Ir(hfac)(CO)2 adsorbed on Ir(111) precovered with 23.0 B per nm², 1.61 nm² cell, hfac: hexafluoroacetylacetonate / rev-vdW-DF2 (remark: the surface itself rearranges; the layer rearranges into a higher form than its reference, and a lower one may exist; the layer has a lower arrangement that the search missed; the search may have missed a lower arrangement of the layer) / net Bader charge of the adsorbate: -2.42 e / ΔΦ (after minus before adsorption): 0.09 eV / top harmonic vibrational frequency of the adsorbed species: 2965 cm⁻¹
H atom adsorbed on Rh(111) at an I precoverage of 5.0 nm⁻², surface cell area 1.01 nm² / rev-vdW-DF2 / net Bader charge of the adsorbate: -0.14 e / ΔΦ (after minus before adsorption): 0.01 eV / top harmonic vibrational frequency of the adsorbed species: 1207 cm⁻¹